First-principles data

## MnPd4Au3 (space group I4/mmm)
r²SCAN results
local magnetic moment on Mn: 4.24 Bohr magnetons
local magnetic moment on Pd: 0.10 Bohr magnetons

## Rb2Ni3S4 (space group P63/mmc)
r²SCAN results
magnitude of C_Q(Ni): 45.2 MHz
highest Ni NQR frequency: 23.5 MHz

## FeNi2Pt9 (space group P4/mmm)
r²SCAN results
worst-axis ρ_0λ: 9.48 ×10⁻¹⁶ Ω m²
charge-current spin polarization P_j: 30 %

## Y3Ir2Au (space group P4/mmm)
r²SCAN results
mean Bader charge on yttrium atoms: 1.70 e
mean Bader charge on iridium atoms: -1.84 e
mean Bader charge on gold atoms: -1.42 e

## LaIrI (space group #164)
r2SCAN+rVV10 results
wavelength of the reflectance dip: 480 nm
reflectance at the local minimum of the reflection spectrum: 36 %

## V8Mo3 (space group #12)
r²SCAN results
mean Bader atomic volume of vanadium: 12.0 Å3
mean Bader atomic volume of molybdenum: 18.7 Å3

## NaLi2YBi2 (space group #164)
HSE06 results
calculated smallest direct gap: 1.00 eV
calculated energy gap including spin-orbit interaction: 0.00 eV

## CaCrCuAs2 (space group #119)
r²SCAN results
imaginary part of the dielectric constant due to interband transitions at 3 eV: 8.5
imaginary part of the dielectric constant due to interband transitions at 5 eV: 6.7

## Ba4ErRu3O12 (space group Cm)
HSE06 results
remark: 4f levels left out
calculated electronic band gap: 1.61 eV

## Nb2SiS10 (space group #18)
r2SCAN+rVV10 shifted to the HSE06 gap results
RI at 589 nm (along a): 2.74
index of refraction for b-polarized light (589 nm): 2.39
refractive index for 589 nm light polarised parallel to the c-axis: 2.63

## Ti2V(PO4)3 (space group #167)
r2SCAN+U results
local magnetic moment on Ti: -0.36 Bohr magnetons
local magnetic moment on V: 2.33 Bohr magnetons

## Tl2HgMnCl6 (space group C2/m)
r2SCAN+U+rVV10 results
electric field gradient (EFG) V_zz at thallium nuclei: -3.46 ×10²¹ V/m²
(V_xx − V_yy)/V_zz at the Tl site: 0.12
electric field gradient (EFG) V_zz at manganese nuclei: 0.96 ×10²¹ V/m²
(V_xx − V_yy)/V_zz at the Mn site: 0.58
magnitude of C_Q(Mn): 7.68 MHz
highest Mn NQR frequency: 2.18 MHz

## NbFeRh2 (space group P4/mmm)
r²SCAN results
calculated electronic band gap: 0.00 eV

## Y2MgAu (space group #123)
r²SCAN results
density of states at the Fermi level with spin-orbit coupling: 0.78 per eV per atom

## Ca3MnN3 (space group P63/m)
r²SCAN results
formation enthalpy: -1.02 eV atom⁻¹

## Sb (space group Im-3m)
r2SCAN+rVV10 results
mean Bader atomic volume of antimony: 26.5 Å3